{"compound": "polar o-phase (Pca21) Hf₀.₅Zr₀.₅O₂ (001) film with 6 layers of metal ions and vacuum on both sides", "system": "P ∥ c, Hf/Zr layer-ordered, 1×2 supercell, passivated by 2 OH⁻ on the +P face and 2 H⁺ on the −P face, 2 Sm_Hf + 1 V_O per 53 Å², dopants in the central layers", "method": "one-shot HSE06 on r2SCAN+rVV10 orbitals and geometries", "remark": "not checked against measurements; the doped film is only metastable; includes a rearrangement of a face", "solution energy (taking up bixbyite Sm2O3 and giving off monoclinic HfO2) [eV per Sm]": -0.098}